Within r2SCAN+rVV10, AgGaSe$_2$(110)/CdSiAs$_2$(110), lattice match 3 (remark: this method missed its lab check) is found to have a valence offset (film less substrate) of -0.33 eV and a conduction offset (film less substrate) of -0.63 eV. CuGaSe$_2$(101)/Ag$_3$PS$_4$(010) was studied in r2SCAN+rVV10 with HSE06 band edges, where its valence offset (film less substrate) equals 0.59 eV and its conduction offset (film less substrate) equals -0.34 eV. Within r2SCAN+rVV10 with HSE06 band edges, monoclinic Ga$_2$O$_3$(100)/Na$_2$PtO$_2$(001) is found to have a valence offset (film less substrate) of -2.67 eV and a conduction offset (film less substrate) of -1.69 eV. SrMg$_2$Sb$_2$(0001)/SnO$_2$(100) was studied in r2SCAN+rVV10 with HSE06 band edges, where its valence offset (film less substrate) equals 3.26 eV and its conduction offset (film less substrate) equals 1.70 eV.